DFT results

When interstitial oxygen near the interface between amorphous HfO₂ and monolayer MoS₂ (charge-dependent bonding (+1: 1 Hf + 1 O, -2: 3 Hf), 3.7 Å within a-HfO₂ from interface 2) is calculated with HISS (remark: one site in one model; a metastable level in HSE06; the defect moves or rebonds away from this site; not converged with the cell's size; its depth differs with its charge; the same calculation in HSE06 missed its lab check), the (0/-1) charge transition level above the VBM of monolayer MoS₂ is 2.10 eV.